crystal; symmetry; case; functional; result
CrPt2Cd; P4/mmm, tetragonal; -; SevenNet-l3i5 (machine-learned potential); E_f -0.28 eV/atom
Y2Ni4AlSi3; P-4m2, tetragonal; (001)-plane biaxial strain: +0.8%; r2SCAN meta-GGA; cell volume per atom 15.1 Å³/atom
K2CdSiSe4; I-42m, tetragonal; -; WC; E_f -0.72 eV/atom
V4CoNi3Si4; Pmm2, orthorhombic; -; PET-OMat-S (machine-learned potential); E_f -0.23 eV/atom
HgSnS2; Amm2, orthorhombic; constrained to the PbSnS2 lattice; rVV10; "D(E) averaged from about 0.2 eV below to about 0.2 eV above EF 0.403 states/eV per atom; mean Fermi velocity ⟨vF⟩ 3.750 10⁵ m/s"
C5FeS5; C2/c, monoclinic; -; rVV10; mh* (harmonic average over directions) 1.842 m0
Pb4GaTaO8; Cmmm; at 6 GPa; GGA-PBEsol; cell volume per atom 13.6 Å³/atom
La2SnBr2; R-3m, rhombohedral; -; CAM-B3LYP; calculated electronic band gap 3.37 eV